DFT results

r²SCAN+U+rVV10 predicts that hexagonal CsVCl₃ (#194) has a bulk modulus of 22 GPa.
r2SCAN predicts that tetragonal ScZrSn (#129) has a bulk modulus of 84 GPa.
r2SCAN gives tetragonal Tc₂Al (#139) a bulk modulus of 244 GPa.
r²SCAN+rVV10 predicts that triclinic C₆H₁₂MgO₁₄P₂ (#2) has a bulk modulus of 28 GPa.
r2SCAN predicts that rhombohedral Ba₂AgAu₆Si (#166) has a bulk modulus of 71 GPa.
r2SCAN gives Hf4PdAg (P4/mmm) a bulk modulus of 131 GPa.
r2SCAN predicts that tetragonal TbS₂ (#129) has a bulk modulus of 99 GPa.
r2SCAN predicts that orthorhombic Sr₂Ag₃ (#63) has a bulk modulus of 35 GPa.
r2SCAN gives SrRh2(P2O7)2 (P-1) a bulk modulus of 90 GPa.
r2SCAN predicts that tetragonal TiTa₂Si₂ (#127) has a bulk modulus of 206 GPa.
r²SCAN+rVV10 predicts that Hg3ZrSe2Br6 (P21/c) has a bulk modulus of 24 GPa.
r2SCAN predicts that tetragonal Ni₂VAl (#123) has a bulk modulus of 186 GPa.